Ag8OF6 (space group No. 148) by r²SCAN -> lightness (L*) 50, CIE 1976 a* coordinate 2, CIE b* 5, C*_ab 5
CuAuGa4 intermetallic (space group No. 123) by r²SCAN -> average net Bader charge per Cu atom -0.52 e, average net Bader charge per Au atom -1.08 e, average net Bader charge per Ga atom 0.40 e